Calculated properties

RPBE//r²SCAN+rVV10 predicts that the ligand transfer Cl* + Zn(CH3)2 → CH3* + ZnCl(CH3), which hands CH3 to a top Hf atom (originally bonded to 4 O and 3 Cl) on chlorinated m-HfO2(-111), Cl areal density 9.2 × 10¹⁴ cm⁻² (1.31 nm² slab cell) (remark: not checked against measurements; a far lower form of the product probably exists; includes the strain of a crowded layer; the product has a lower form) has an energy of the separated products relative to the separated reactants of 1.22 eV and a ΔE_des of the gaseous product of -0.32 eV.
HSE06 on r²SCAN geometries predicts that an O atom (neighbours Ga at 1.84 Å (which has 4 O), Ga at 1.95 Å (4 O), Ga at 2.09 Å (4 O); 1.99 Å from the defect) at an O vacancy (charge +2; the missing O was bonded to 3 Ga; nearest metals Ga at 1.7 Å, Ga at 2.4 Å, Ga at 2.7 Å, Ga at 2.9 Å and Ga at 3.2 Å) in amorphous GaZnO_x (Ga/Zn = 5/1) (remark: such values missed their lab check; a learned potential made the glass) has a ¹⁷O C_Q of 6.71 MHz and an asymmetry ηQ of the quadrupole coupling tensor of 0.55.
ωB97X-D3(BJ) predicts that the pre-reaction complex of the gas-phase protolysis W(CH3O)3Cl2 + CH3OH → W(CH3O)4Cl + HCl (spin multiplicity 2) has a ΔS with respect to the free reactants at 298 K and 1 bar of -169.8 J/(mol K), a Hirshfeld group charge Q of the atoms originating from the first reactant of -0.21 e and a Nα − Nβ on the first reactant fragment of 0.98.
r²SCAN on r²SCAN+rVV10 geometries gives a free-standing (111) slab of polar orthorhombic (Pca21) Hf0.5Zr0.5O2 with 6 cation layers (polar axis c, Hf and Zr in alternate planes, with 1 × (OH⁻ added on the positive face and H⁺ added on the negative face), doped with 1 Ti for Hf per 45 Å² cell, dopants in the outermost cation layer at the polarization's negative face) (remark: the same calculation in r2SCAN+rVV10 missed its lab check) a segregation energy relative to the slab center (negative = favorable) of -0.294 eV per Ti.
r2SCAN meta-GGA gives Li interstitial at the P-core 30° Shockley partial dislocation in indium monophosphide (space group F-43m) (Burgers vector 1/6⟨112⟩, line along ⟨110⟩, glide plane (111), core structure: glide set, with its core atoms paired along the line, one defect per 16.7 Å of line) (remark: not checked against measurements; includes the potential of a charged line, which depends on the cell) a charge transition level ε(+1/-1) at the dislocation core, relative to the bulk VBM of 0.56 eV.
rev-vdW-DF2//r²SCAN+rVV10 gives the removal of one surface atom as H2O(g) on tetragonal SrTiO3(001) with a SrO top layer, initially bare, after 14.9 HCl per nm² are adsorbed (1.21 nm² slab cell) (remark: not checked against measurements; a lower structure may exist; a rebuilt layer, which a real surface needn't reach; an upper bound) a removal energy at the easiest site found, with any ligands taken from the surface of 0.83 eV.
HSE06 hybrid DFT gives C on Ge's site next to a vacancy of Ge in diamond-cubic Ge (space group Fd-3m) (at the measured lattice, charge -3, spin 1/2, about Cs symmetry) a total spin population on the C atoms of 0.61 electrons and a total spin population on the Ge atoms of 0.39 electrons.
G0W0@ωB97X-D3(BJ)//ωB97X-D3(BJ) gives gaseous HfBr (name: hafnium monobromide) (remark: not checked against measurements) an ionisation energy of occupied level 1, counted from the highest, degenerate levels grouped of 6.9 eV, an ionisation energy of occupied level 2, counted from the highest, degenerate levels grouped of 7.0 eV, an ionisation energy of occupied level 3, counted from the highest, degenerate levels grouped of 7.6 eV, an ionisation energy of occupied level 4, counted from the highest, degenerate levels grouped of 11.1 eV, an ionisation energy of occupied level 5, counted from the highest, degenerate levels grouped of 12.3 eV and an ionisation energy of occupied level 6, counted from the highest, degenerate levels grouped of 23.6 eV.
rev-vdW-DF2 predicts that the reaction Ru(dmpd)2* → Ru(dmpd)* + dmpd* on Ru(0001) precovered with 5.0 O per nm² (1.59 nm² cell, dmpd: 2,4-dimethylpentadienyl) (remark: this method missed its lab check on clean surfaces' barriers; DFT didn't follow the whole path) has an energy barrier for the surface reaction from the adsorbed initial state of 0.60 eV.
RPBE//rev-vdW-DF2 predicts that the reaction Rh(CH2CHCH2)(CO)2* → Rh(CO)2* + CH2CHCH2* on Si-terminated MnP-type RhSi(011) (axes b < a < c) precovered with 7.6 Cl per nm² (slab cell with a surface area of 1.58 nm²) (remark: the layer rearranges into a higher form than its reference, and a lower one may exist; the barrier may be too high, as the path starts above the reactants' lowest state; the reactant is unbound in this method, so this means little) has an energy barrier for the surface reaction from the adsorbed initial state of 0.36 eV.
optB86b-vdW on r²SCAN geometries predicts that a calcium substitutional on vanadium in vanadium(III) nitride (space group P-6m2) (remark: not checked against measurements; a structure wasn't relaxed in its final electronic state) has a solution energy of Ca relative to bulk Ca and bulk V of 4.68 eV.
DD-PBE0 on r²SCAN geometries predicts that an additional tantalum atom in the amorphous Si2N2O matrix (average of the lowest-energy sites of the cells) (remark: not checked against measurements; a learned potential made the glass; the guest binds to a flaw of the glass in some cells) has a (+3/+2) defect level above the top of the valence band of 1.37 eV, a (+2/+1) defect level above the top of the valence band of 1.97 eV and a (+1/0) defect level above the top of the valence band of 3.22 eV.
rev-vdW-DF2 predicts that the band of the C-C stretch of CH bonded to two C and Co (the lower in wavenumber of 2 such; one mode per cell) at the reacting site after the step CoCp(CO)2 → Co(C5H5)(CO)* + CO* on bare rhodium (111) substrate (1.0 nm² per periodic cell) (remark: not checked against measurements; the product may have lower forms) has an IIR per cell (E ⊥ surface) of 0.5 km/mol.
HSE06 on r²SCAN geometries gives an O atom (neighbours Ga at 1.84 Å (which has 4 O), Ga at 1.92 Å (5 O), Ga at 1.98 Å (3 O); 3.33 Å from the defect) at an O vacancy holding one H (charge 0; as H on metal; the missing O was bonded to 3 Ga; nearest metals Ga at 1.7 Å, Ga at 2.5 Å, Ga at 2.7 Å, Ga at 3.2 Å and Ga at 3.7 Å) in Ga2O3 (amorphous) (remark: a learned potential made the glass; this form is never the stable one in HSE06) a Ns↑ − Ns↓ in the atom's PAW sphere of 0.010 electrons and an atomic p spin population (PAW sphere) of 0.050 electrons.
HSE06 hybrid DFT gives interstitial H near the Al2O3/In0.5Ga0.5As(110) interface (0.1 Å into the amorphous Al2O3 from interface 2, the lower (110) face of In0.5Ga0.5As against Al2O3, bonded to 1 As at charge +1, bonded to 1 As at charge -1) (remark: one site in one model) an integrated spin density in charge state -1 of 0.00 μ_B, a nearest-neighbour distance of the H atom (H–As), q = -1 of 1.503 Å and an IAO atomic charge of H for the defect in charge state -1 of 0.00 e.
r²SCAN+rVV10 predicts that the etch step (*Si)2(*SiH)SiBr + HBr(g) → (*Si)(*SiH)SiBr2 + *SiH (HBr breaking the Si-Si back bond) on Si(100)-(2×1):H with one H per dimer atom (A_cell = 1.18 nm²) has a change in supercell dipole along the outward surface normal, from the pre-reaction surface to the post-reaction surface free of gaseous products of -0.11 e Å.